First-principles data

compound, system, method, remark, result
bare Co(0001) slab, "surface Co atom (bonded to 9 Co, and to B and Cl of the adsorbate; 0.1 Å above the adsorbate-free surface's top heavy atom; one of 3 alike) beside the adsorbed product of the step BCl3 → BCl2* + Cl*, surface concentration Γ = 1.19 nm⁻²", r2SCAN ΔSCF on r2SCAN+rVV10 geometries, "its lab check passed, but had no case like this; the product may have lower forms; about the mean of a spin-split line", "Co 2p3/2 core-level shift with respect to the substrate line -0.03 eV; Co 2p3/2 CLS in the initial-state approximation, relative to the substrate peak -0.12 eV; final-state component of the Co 2p3/2 CLS (referenced to the substrate line) 0.09 eV"
"bare CoSi2(111), ending in a Si-Co-Si trilayer", "surface Co atom (bonded to 7 Si, and to Cl of the adsorbate; 0.5 Å below the adsorbate-free surface's top heavy atom; one of 2 alike) beside intact adsorbed SnCl4, coverage 0.91 per nm²", PBEsol ΔSCF on r2SCAN+rVV10 geometries, "its lab check passed, but had no case like this; partly dissociated, with a bond stretched by over 18%; at best metastable, as a reacted form is lower", Co 2p3/2 core-level shift with respect to the substrate line -0.28 eV